Li2AgScF6 in R3
functional: DFT (r2SCAN)
silver electric field gradient (V_zz): 5.16 ×10²¹ V/m²
electric field gradient asymmetry η at the silver nucleus: 0.00
scandium electric field gradient (V_zz): 1.33 ×10²¹ V/m²
electric field gradient asymmetry η at the scandium nucleus: 0.00
size of the Sc NMR quadrupolar coupling C_Q: 7.05 MHz
highest Sc NQR frequency: 1.51 MHz

TbCoC in P42/mmc, No. 131
functional: DFT (r2SCAN)
cobalt electric field gradient (V_zz): -12.2 ×10²¹ V/m²
electric field gradient asymmetry η at the cobalt nucleus: 0.10
size of the Co NMR quadrupolar coupling C_Q: 124 MHz
highest Co NQR frequency: 26.6 MHz
carbon electric field gradient (V_zz): -2.66 ×10²¹ V/m²
electric field gradient asymmetry η at the carbon nucleus: 0.04

BaAgIn2Ga in I4mm, No. 107
functional: DFT (r2SCAN)
barium electric field gradient (V_zz): 4.92 ×10²¹ V/m²
electric field gradient asymmetry η at the barium nucleus: 0.00
size of the Ba NMR quadrupolar coupling C_Q: 28.1 MHz
highest Ba NQR frequency: 14.0 MHz
silver electric field gradient (V_zz): -4.10 ×10²¹ V/m²
electric field gradient asymmetry η at the silver nucleus: 0.00

SrAg8Al4 in I4/mmm, No. 139
functional: DFT (r2SCAN)
strontium electric field gradient (V_zz): 0.80 ×10²¹ V/m²
electric field gradient asymmetry η at the strontium nucleus: 0.00
size of the Sr NMR quadrupolar coupling C_Q: 5.91 MHz
highest Sr NQR frequency: 0.985 MHz
aluminum electric field gradient (V_zz): -0.64 ×10²¹ V/m²
electric field gradient asymmetry η at the aluminum nucleus: 0.71

PdSn6Bi2 in P-62m, No. 189
functional: r²SCAN+rVV10
palladium electric field gradient (V_zz): -0.83 ×10²¹ V/m²
electric field gradient asymmetry η at the palladium nucleus: 0.00
size of the Pd NMR quadrupolar coupling C_Q: 13.2 MHz
highest Pd NQR frequency: 3.97 MHz
bismuth electric field gradient (V_zz): -27.3 ×10²¹ V/m²
electric field gradient asymmetry η at the bismuth nucleus: 0.00

C6H8N10S2Zn in P-1, No. 2
functional: r²SCAN+rVV10
zinc electric field gradient (V_zz): 2.90 ×10²¹ V/m²
electric field gradient asymmetry η at the zinc nucleus: 0.70
size of the Zn NMR quadrupolar coupling C_Q: 8.56 MHz
highest Zn NQR frequency: 2.38 MHz

Y2Rh3Ga in R-3m
functional: DFT (r2SCAN)
yttrium electric field gradient (V_zz): 2.99 ×10²¹ V/m²
electric field gradient asymmetry η at the yttrium nucleus: 0.00
rhodium electric field gradient (V_zz): 11.5 ×10²¹ V/m²
electric field gradient asymmetry η at the rhodium nucleus: 0.89
gallium electric field gradient (V_zz): -8.33 ×10²¹ V/m²
electric field gradient asymmetry η at the gallium nucleus: 0.00

Cs2Ni3PuF12 in C2/m, No. 12
functional: r²SCAN+U
cesium electric field gradient (V_zz): -1.06 ×10²¹ V/m²
electric field gradient asymmetry η at the cesium nucleus: 0.60
size of the Cs NMR quadrupolar coupling C_Q: 0.088 MHz
highest Cs NQR frequency: 0.018 MHz

Y2MgFe2 in P4/mbm, No. 127
functional: DFT (r2SCAN)
yttrium electric field gradient (V_zz): 4.45 ×10²¹ V/m²
electric field gradient asymmetry η at the yttrium nucleus: 0.28
magnesium electric field gradient (V_zz): 1.55 ×10²¹ V/m²
electric field gradient asymmetry η at the magnesium nucleus: 0.00
size of the Mg NMR quadrupolar coupling C_Q: 7.45 MHz
highest Mg NQR frequency: 2.24 MHz

TiAuIn in P63/mmc, No. 194
functional: DFT (r2SCAN)
titanium electric field gradient (V_zz): -3.75 ×10²¹ V/m²
electric field gradient asymmetry η at the titanium nucleus: 0.17
size of the Ti NMR quadrupolar coupling C_Q: 22.4 MHz
highest Ti NQR frequency: 4.78 MHz
indium electric field gradient (V_zz): 16.4 ×10²¹ V/m²
electric field gradient asymmetry η at the indium nucleus: 0.01

Sr5Ag2Sn in I4/mcm
functional: DFT (r2SCAN)
silver electric field gradient (V_zz): -3.89 ×10²¹ V/m²
electric field gradient asymmetry η at the silver nucleus: 0.38
tin electric field gradient (V_zz): 1.91 ×10²¹ V/m²
electric field gradient asymmetry η at the tin nucleus: 0.00

La2MgAu4Al3 in P-4m2, No. 115
functional: DFT (r2SCAN)
lanthanum electric field gradient (V_zz): 6.55 ×10²¹ V/m²
electric field gradient asymmetry η at the lanthanum nucleus: 0.14
size of the La NMR quadrupolar coupling C_Q: 32.6 MHz
highest La NQR frequency: 6.98 MHz
magnesium electric field gradient (V_zz): 0.63 ×10²¹ V/m²
electric field gradient asymmetry η at the magnesium nucleus: 0.00

Ti6WRh5 in Cmmm, No. 65
functional: DFT (r2SCAN)
tungsten electric field gradient (V_zz): 0.70 ×10²¹ V/m²
electric field gradient asymmetry η at the tungsten nucleus: 0.61

Sc5Mg2Ni2Pd in P4/mbm, No. 127
functional: DFT (r2SCAN)
magnesium electric field gradient (V_zz): -0.48 ×10²¹ V/m²
electric field gradient asymmetry η at the magnesium nucleus: 0.55
size of the Mg NMR quadrupolar coupling C_Q: 2.30 MHz
highest Mg NQR frequency: 0.655 MHz
nickel electric field gradient (V_zz): -5.17 ×10²¹ V/m²
electric field gradient asymmetry η at the nickel nucleus: 0.93

FrAuUSe3 in Cmcm, No. 63
functional: r²SCAN+rVV10
francium electric field gradient (V_zz): 16.6 ×10²¹ V/m²
electric field gradient asymmetry η at the francium nucleus: 0.45

VWNiIr in Pmmm
functional: DFT (r2SCAN)
nickel electric field gradient (V_zz): -2.42 ×10²¹ V/m²
electric field gradient asymmetry η at the nickel nucleus: 0.22
size of the Ni NMR quadrupolar coupling C_Q: 9.47 MHz
highest Ni NQR frequency: 4.77 MHz

Y3Mg3IrCuAg in P-6, No. 174
functional: DFT (r2SCAN)
copper electric field gradient (V_zz): 0.75 ×10²¹ V/m²
electric field gradient asymmetry η at the copper nucleus: 0.00
size of the Cu NMR quadrupolar coupling C_Q: 3.96 MHz
highest Cu NQR frequency: 1.98 MHz
silver electric field gradient (V_zz): 4.85 ×10²¹ V/m²
electric field gradient asymmetry η at the silver nucleus: 0.00

C2H6TeSBr4 in P-1, No. 2
functional: r²SCAN+rVV10
tellurium electric field gradient (V_zz): 8.32 ×10²¹ V/m²
electric field gradient asymmetry η at the tellurium nucleus: 0.83
sulfur electric field gradient (V_zz): -15.9 ×10²¹ V/m²
electric field gradient asymmetry η at the sulfur nucleus: 0.84
size of the S NMR quadrupolar coupling C_Q: 26.8 MHz
highest S NQR frequency: 14.9 MHz

V3FeRu4 in R-3m, No. 166
functional: DFT (r2SCAN)
iron electric field gradient (V_zz): 0.43 ×10²¹ V/m²
electric field gradient asymmetry η at the iron nucleus: 0.00

Cd2GeS4 in I-42m
functional: r²SCAN+rVV10
cadmium electric field gradient (V_zz): 1.70 ×10²¹ V/m²
electric field gradient asymmetry η at the cadmium nucleus: 0.00
germanium electric field gradient (V_zz): 2.74 ×10²¹ V/m²
electric field gradient asymmetry η at the germanium nucleus: 0.00
size of the Ge NMR quadrupolar coupling C_Q: 13.0 MHz
highest Ge NQR frequency: 2.17 MHz

SrRhGe2Si in I4mm, No. 107
functional: DFT (r2SCAN)
germanium electric field gradient (V_zz): 13.6 ×10²¹ V/m²
electric field gradient asymmetry η at the germanium nucleus: 0.29
size of the Ge NMR quadrupolar coupling C_Q: 64.4 MHz
highest Ge NQR frequency: 10.7 MHz
silicon electric field gradient (V_zz): -3.60 ×10²¹ V/m²
electric field gradient asymmetry η at the silicon nucleus: 0.00

NiRhTeO6 in P42nm, No. 102
functional: r²SCAN+U
nickel electric field gradient (V_zz): -0.80 ×10²¹ V/m²
electric field gradient asymmetry η at the nickel nucleus: 0.17
size of the Ni NMR quadrupolar coupling C_Q: 3.13 MHz
highest Ni NQR frequency: 1.57 MHz
rhodium electric field gradient (V_zz): -14.8 ×10²¹ V/m²
electric field gradient asymmetry η at the rhodium nucleus: 0.19

usovite-type Ba2CaMnV2F14
functional: r²SCAN+U
vanadium electric field gradient (V_zz): -9.11 ×10²¹ V/m²
electric field gradient asymmetry η at the vanadium nucleus: 0.30
size of the V NMR quadrupolar coupling C_Q: 11.5 MHz
highest V NQR frequency: 2.43 MHz

Sr2GaSnTe5 in Cmc21, No. 36
functional: r²SCAN+rVV10
gallium electric field gradient (V_zz): -2.55 ×10²¹ V/m²
electric field gradient asymmetry η at the gallium nucleus: 0.82
size of the Ga NMR quadrupolar coupling C_Q: 10.6 MHz
highest Ga NQR frequency: 5.84 MHz
tin electric field gradient (V_zz): -3.57 ×10²¹ V/m²
electric field gradient asymmetry η at the tin nucleus: 0.57